formula; space group; method; result
ReMnGe₂; P2₁/m; DFT-r2SCAN; volume 15.7 Å³/atom
Bi₂SbSe₅; C2/m; r2SCAN+rVV10; volume 30.0 Å³/atom
ZrTiGe₂N₅; C2/m; DFT-r2SCAN; volume 11.6 Å³/atom
MgNi₄S₅; C222₁; r2SCAN+rVV10; formation energy -0.70 eV/atom
Fr₈Te₃; Pm3̄m; DFT-HSE06; computed band gap 0.24 eV
Sr₃Y₂Sb₄; Pnma; DFT-r2SCAN; computed least direct gap 0.51 eV
Au₂Sn₂O₃; I2₁3; r2SCAN+rVV10; volume 19.8 Å³/atom
V₃In₂Sn₅; P1̄; DFT-r2SCAN; volume 21.9 Å³/atom